First-principles data

DFT-HSE06 predicts that a neutral Si vacancy (site 2 of 4) in Si2CGe (Pmc21) (32-atom cell) has a DOS near E_F (about ±0.4 eV) of 0.119 states/eV per atom. DFT-PBEsol predicts that Sc4PdPt17Bi2 (I4mm) has a DOS near E_F (about ±0.4 eV) of 0.507 states/eV per atom. DFT (LDA) predicts that Al2In4P3Sb3 (R3, No. 146) has a DOS near E_F (about ±0.4 eV) of 0.111 states/eV per atom. DFT (LDA) gives Ni8Si7Ge (R3) a DOS near E_F (about ±0.4 eV) of 0.369 states/eV per atom. r2SCAN-L predicts that a neutral Va_Mo center in Mo2Ta3 (R-3m, No. 166) (simulation box of 35 atoms) has a DOS near E_F (about ±0.4 eV) of 0.778 states/eV per atom. r2SCAN+D3(BJ)-ATM gives a neutral C_i center in MoW3 (P4/mmm, No. 123) (simulation box of 32 atoms) a DOS near E_F (about ±0.4 eV) of 0.507 states/eV per atom. r2SCAN-L predicts that InN2Ti4Zn (P-6m2, No. 187) has a DOS near E_F (about ±0.4 eV) of 0.479 states/eV per atom. DFT-r2SCAN predicts that a Hf_W center in C3W2Zr2 (R-3m, No. 166) (1-in-8 replacement) has a DOS near E_F (about ±0.4 eV) of 0.311 states/eV per atom. DFT-r2SCAN predicts that Pt substituting for Fe in Fe2Al3Si (Fd-3m) (1 in 8) (remark: doubtful: the cells may be in different spin or electronic states, so their differences needn't come from the stated change) has a DOS near E_F (about ±0.4 eV) of 0.453 states/eV per atom and a net μ_spin per cell of 3.709 μ_B. DFT-HSE06 predicts that a neutral Ar_i center in InPd2Sr (P6_3/mmc, No. 194) (simulation box of 32 atoms) has a DOS near E_F (about ±0.4 eV) of 0.371 states/eV per atom. DFT-HSE06 gives a neutral Mo vacancy in Be12Mo (I4/mmm) (52-atom cell) a DOS near E_F (about ±0.4 eV) of 0.136 states/eV per atom. GAM gives Ag2AuIn4 (P-1, No. 2) a DOS near E_F (about ±0.4 eV) of 0.382 states/eV per atom. DFT-PBEsol gives CaGeIr2Si (P4/nmm, No. 129) a DOS near E_F (about ±0.4 eV) of 0.439 states/eV per atom. DFT-r2SCAN gives HgSe5Sn4 (C2/m, No. 12) a DOS near E_F (about ±0.4 eV) of 0.204 states/eV per atom. DFT-HSE06 gives a neutral Va_Hf center in Cr4HfZr (F-43m, No. 216) (simulation box of 24 atoms) a DOS near E_F (about ±0.4 eV) of 0.845 states/eV per atom. vdW-DF predicts that a Hf_Nb center (site 2 of 2) in Nb2PtS8Ti (P3m1, No. 156) (1-in-8 replacement) has a DOS near E_F (about ±0.4 eV) of 0.370 states/eV per atom.